Within r2SCAN meta-GGA, a complex of a Cl substitutional on O and interstitial O (Cl_O–O_i) in alpha-Al2O3 (space group R-3c) (charge +1, atom: Cl with 4 Al at 2.17 to 2.30 Å and 8 O at 2.65 to 2.80 Å, part of the defect) is found to have a ground-state q_Bader(Cl) of -0.90 e.
Within r2SCAN on r2SCAN+rVV10 geometries, a Cl atom (in ClHSi; bonded to Si; accepting 2 H bonds from N) of the adsorbed product of the step N-H* + N-SiHCl2* → (N)2SiHCl* + HCl (earlier: SiHCl3 binds at N-H and loses Cl as HCl) on β-Si3N4(0001) with 6.0 NH2 and 6.0 NH per nm² (coverage 0.67 per nm²) (remark: the product may have lower forms) is found to have a Bader atomic charge q(Cl) in the electronic ground state of -0.79 e, a Q_Bader of Cl (final state, incl. core-hole charge) of 0.00 e and a Bader electrons gained by the adsorbate upon core-hole creation (overestimates the charge transfer) of 0.22.
A Cl atom (in Cl3Hf; bonded to Hf, and to Hf of the surface; Cl-Hf 2.50 Å, Cl-surface Hf 2.69 Å) of the adsorbed product of the step O-H* + HfCl4 → O-HfCl3* + HCl on hydroxylated (-111) face of monoclinic-phase HfO2 bearing 2.3 terminal and 2.3 bridging OH groups per square nanometer (θ = 0.76 nm⁻²) was studied in r2SCAN on r2SCAN+rVV10 geometries (remark: the product may have lower forms), where its Bader atomic charge q(Cl) in the electronic ground state equals -0.67 e, its Q_Bader of Cl (final state, incl. core-hole charge) equals 0.04 e and its Bader electrons gained by the adsorbate upon core-hole creation (overestimates the charge transfer) equals 0.24.
Within r2SCAN on r2SCAN+rVV10 geometries, a Cl atom (in ClH2Si; bonded to Si, and to Ta of the surface) of reacted SiH2Cl2 (split into ClH2Si (on Ta) and Cl (on Ta)) on bare, distorted (100) surface of cubic TaN (θ = 0.65 nm⁻²) (remark: the thin slab distorts; the surface is metastable, as it has a lower form; other products may be lower) is found to have a Bader atomic charge q(Cl) in the electronic ground state of -0.73 e, a Q_Bader of Cl (final state, incl. core-hole charge) of -0.08 e and a Bader electrons gained by the adsorbate upon core-hole creation (overestimates the charge transfer) of 0.50.
Cl migration by the interstitial mechanism in NiSi (space group Pnma) (at rest Cl takes a site of Si and pushes that atom out, at the highest saddle for diffusion in three dimensions, Cl next to 3 Ni and 2 Si, host Si displaced off the lattice sites) was studied in r2SCAN meta-GGA, where its partial charge on chlorine from Bader analysis equals -0.69 e and its chlorine atomic volume V from Bader partitioning equals 14.7 Å3.
Within r2SCAN on r2SCAN+rVV10 geometries, a Cl atom (bonded to Ta, and to Ru of the surface; one of 4 alike) of intact adsorbed TaCl5 on bare RuAl(110) (coverage 1.00 per nm²) (remark: at best metastable, as a reacted form is lower) is found to have a Bader atomic charge q(Cl) in the electronic ground state of -0.53 e, a Q_Bader of Cl (final state, incl. core-hole charge) of -0.03 e and a Bader electrons gained by the adsorbate upon core-hole creation (overestimates the charge transfer) of 0.71.
Within r2SCAN on r2SCAN+rVV10 geometries, a Cl atom (bonded to Si, and to Cu of the surface) of intact adsorbed SiMe3Cl on adsorbate-free Cu (111) facet (θ = 1.14 nm⁻²) (remark: the hole is probably overscreened in this small cell) is found to have a Q_Bader of Cl (final state, incl. core-hole charge) of -0.09 e and a Bader electrons gained by the adsorbate upon core-hole creation (overestimates the charge transfer) of 0.29.
A Cl atom (bonded to Mo; one of 2 alike) of intact adsorbed MoO2Cl2 on (2×1)-reconstructed Si(100) surface with one Si–OH and one Si–H per dimer, all Si–OH on the same side of the row (θ = 0.85 nm⁻²) was studied in r2SCAN on r2SCAN+rVV10 geometries (remark: at best metastable, as a reacted form is lower), where its Bader atomic charge q(Cl) in the electronic ground state equals -0.53 e and its range of initial-state Cl 2p3/2 core-level shifts among like atoms (max − min) equals 0.17 eV.
A Cl atom (in Cl2W; bonded to W) of reacted WCl5 (split into Cl2W (on Co and Si), 2 × Cl (on Si) and Cl (on Co and Si)) on clean Si-Co-Si trilayer-terminated CoSi2(111) (θ = 0.91 nm⁻²) was studied in r2SCAN on r2SCAN+rVV10 geometries (remark: other products may be lower), where its Bader atomic charge q(Cl) in the electronic ground state equals -0.51 e, its Q_Bader of Cl (final state, incl. core-hole charge) equals 0.03 e and its Bader electrons gained by the adsorbate upon core-hole creation (overestimates the charge transfer) equals 0.85.
A Cl atom (in C3H7Cl2Si; bonded to Si; accepting an H bond from O; one of 2 alike) of the adsorbed product of the step O-H* + Si(nPr)Cl3 → O-Si(nPr)Cl2* + HCl on silanol-terminated SiO2 (α-cristobalite, (101) face) with 4.9 single ≡Si–OH sites per nm² (θ = 0.61 nm⁻²) was studied in r2SCAN on r2SCAN+rVV10 geometries (remark: the product may have lower forms), where its Bader atomic charge q(Cl) in the electronic ground state equals -0.74 e, its Q_Bader of Cl (final state, incl. core-hole charge) equals 0.02 e, its Bader electrons gained by the adsorbate upon core-hole creation (overestimates the charge transfer) equals 0.10 and its range of initial-state Cl 2p3/2 core-level shifts among like atoms (max − min) equals 0.12 eV.
A Cl atom (in Cl2HSi; bonded to Si; one of 2 alike) of reacted SiHCl3 (split into Cl2HSi (on O) and Cl (on Mo)) on Mo(110), with half a layer of O in threefold hollows (2×1) (coverage 0.89 per nm²) was studied in r2SCAN on r2SCAN+rVV10 geometries (remark: other products may be lower), where its Bader atomic charge q(Cl) in the electronic ground state equals -0.74 e, its Q_Bader of Cl (final state, incl. core-hole charge) equals -0.03 e, its Bader electrons gained by the adsorbate upon core-hole creation (overestimates the charge transfer) equals 0.36 and its range of initial-state Cl 2p3/2 core-level shifts among like atoms (max − min) equals 0.06 eV.
A Cl atom (in Cl3Ge; bonded to Ge) of reacted GeCl4 (split into Cl3Ge (on Al and Ni) and Cl (on Al and Ni)) on clean (110) surface of NiAl (θ = 1.08 nm⁻²) was studied in r2SCAN on r2SCAN+rVV10 geometries (remark: other products may be lower), where its Bader atomic charge q(Cl) in the electronic ground state equals -0.52 e, its Q_Bader of Cl (final state, incl. core-hole charge) equals 0.05 e and its Bader electrons gained by the adsorbate upon core-hole creation (overestimates the charge transfer) equals 0.69.
Within r2SCAN on r2SCAN+rVV10 geometries, a Cl atom (in a molecule with no bond to the surface; bonded to 2 F) of intact adsorbed ClF3 on Ir(111), with a quarter layer of O in fcc hollows (2×2) (coverage 0.98 per nm²) (remark: partly dissociated, with a bond stretched by over 18%; at best metastable, as a reacted form is lower) is found to have a Bader atomic charge q(Cl) in the electronic ground state of 1.16 e.
Within r2SCAN on r2SCAN+rVV10 geometries, a Cl atom (bonded to Zr, and to 2 Ru of the surface; one of 2 alike) of intact adsorbed ZrCl4 on adsorbate-free Ru (0001) facet (θ = 0.99 nm⁻²) is found to have a Bader atomic charge q(Cl) in the electronic ground state of -0.60 e, a Q_Bader of Cl (final state, incl. core-hole charge) of -0.07 e, a Bader electrons gained by the adsorbate upon core-hole creation (overestimates the charge transfer) of 0.60 and a range of initial-state Cl 2p3/2 core-level shifts among like atoms (max − min) of 0.09 eV.
Within r2SCAN on r2SCAN+rVV10 geometries, a Cl atom (in Cl2Mo; bonded to Mo, and to W of the surface; one of 2 alike) of reacted MoOCl4 (split into Cl2Mo (on W), O (on W) and 2 × Cl (on W)) on adsorbate-free W (110) facet (θ = 0.88 nm⁻²) (remark: other products may be lower) is found to have a Bader atomic charge q(Cl) in the electronic ground state of -0.61 e, a Q_Bader of Cl (final state, incl. core-hole charge) of -0.07 e and a Bader electrons gained by the adsorbate upon core-hole creation (overestimates the charge transfer) of 0.72.
Within r2SCAN meta-GGA, a complex of a Cl substitutional on O and H at an interstitial site (Cl_O–H_i) in monoclinic ZrO2 (charge 0, on the O site with 3 Zr at 2.05 to 2.16 Å, atom: Cl with 5 Zr at 2.44 to 3.19 Å and 9 O at 2.56 to 3.02 Å, part of the defect) is found to have a ground-state q_Bader(Cl) of -0.69 e.
Within r2SCAN on r2SCAN+rVV10 geometries, a Cl atom (in ClHSi; bonded to Si; accepting an H bond from O) of the adsorbed product of the step O-H* + O-SiHCl2* → (O)2SiHCl* + HCl (earlier: SiHCl3 binds at O-H and loses Cl as HCl) on am-InGaZnO4 with a surface OH concentration of 6.9 per nm² (θ = 0.86 nm⁻²) (remark: one small patch, and a learned potential made the glass; the surface is metastable, as it has a lower form; the product may have lower forms) is found to have a Bader atomic charge q(Cl) in the electronic ground state of -0.79 e, a Q_Bader of Cl (final state, incl. core-hole charge) of -0.01 e and a Bader electrons gained by the adsorbate upon core-hole creation (overestimates the charge transfer) of 0.18.
A Cl atom (bonded to 3 Pd of the surface) of the adsorbed product of the step MoO2Cl2 → MoO2Cl* + Cl* on adsorbate-free Pd (111) facet (θ = 0.95 nm⁻²) was studied in r2SCAN on r2SCAN+rVV10 geometries (remark: the product may have lower forms), where its Bader atomic charge q(Cl) in the electronic ground state equals -0.38 e, its Q_Bader of Cl (final state, incl. core-hole charge) equals 0.01 e and its Bader electrons gained by the adsorbate upon core-hole creation (overestimates the charge transfer) equals 0.65.
an extra Cl atom in amorphous Ti35Si22N43 (in one cell, at the most stable site, with nearby atoms Si 2.29, Ti 2.65, Ti 2.82, Ti 2.87, Ti 3.01, Ti 3.35 Å away) was studied in r2SCAN meta-GGA (remark: a most stable site has a host atom moved to another place, and a lower one may have been missed; a learned potential made the glass), where its Cl net atomic charge (Bader partitioning) equals -0.76 e, its estimated chlorine partial volume v_Cl equals 9.2 Å3, its change in the cell's magnetic moment on adding Cl equals -2.04 μB and its largest shift in a host atom's position (one silicon atom) equals 2.24 Å.
A Cl atom (bonded to Si, and to Ti of the surface; one of 2 alike) of intact adsorbed SiH2Cl2 on clean (100) surface of TiN (θ = 0.86 nm⁻²) was studied in r2SCAN on r2SCAN+rVV10 geometries (remark: at best metastable, as a reacted form is lower), where its Bader atomic charge q(Cl) in the electronic ground state equals -0.76 e, its Q_Bader of Cl (final state, incl. core-hole charge) equals -0.09 e and its Bader electrons gained by the adsorbate upon core-hole creation (overestimates the charge transfer) equals 0.56.
Within r2SCAN on r2SCAN+rVV10 geometries, a Cl atom (bonded to Al of the surface) of the adsorbed product of the step HfCl4 → HfCl3* + Cl* on adsorbate-free Al (111) facet (θ = 0.91 nm⁻²) (remark: the product may have lower forms) is found to have a Bader atomic charge q(Cl) in the electronic ground state of -0.81 e, a Q_Bader of Cl (final state, incl. core-hole charge) of -0.09 e and a Bader electrons gained by the adsorbate upon core-hole creation (overestimates the charge transfer) of 0.39.
Within r2SCAN on r2SCAN+rVV10 geometries, a Cl atom (in Cl3MoO; bonded to Mo, and to 2 Co of the surface) of the adsorbed product of the step MoOCl4 → MoOCl3* + Cl* on bare Co(0001) (coverage 1.19 per nm²) (remark: the product may have lower forms) is found to have a Bader atomic charge q(Cl) in the electronic ground state of -0.58 e, a Q_Bader of Cl (final state, incl. core-hole charge) of -0.05 e and a Bader electrons gained by the adsorbate upon core-hole creation (overestimates the charge transfer) of 0.62.
A Cl atom (in Cl3Hf; bonded to Hf, and to Pt of the surface) of the adsorbed product of the step HfCl4 → HfCl3* + Cl* on adsorbate-free Pt (111) facet (θ = 0.94 nm⁻²) was studied in r2SCAN on r2SCAN+rVV10 geometries (remark: the program warned about the relaxation's electronic state; the product may have lower forms), where its Bader atomic charge q(Cl) in the electronic ground state equals -0.54 e, its Q_Bader of Cl (final state, incl. core-hole charge) equals 0.01 e and its Bader electrons gained by the adsorbate upon core-hole creation (overestimates the charge transfer) equals 0.55.
Within r2SCAN on r2SCAN+rVV10 geometries, a Cl atom (bonded to Si; one of 2 alike) of intact adsorbed SiCl4 on hydroxylated (111) surface of MgO with a bridging OH coverage of 13.1 nm⁻² (θ = 1.09 nm⁻²) (remark: a bond of the surface opens) is found to have a Bader atomic charge q(Cl) in the electronic ground state of -0.74 e, a Q_Bader of Cl (final state, incl. core-hole charge) of 0.01 e, a Bader electrons gained by the adsorbate upon core-hole creation (overestimates the charge transfer) of 0.12 and a range of initial-state Cl 2p3/2 core-level shifts among like atoms (max − min) of 0.11 eV.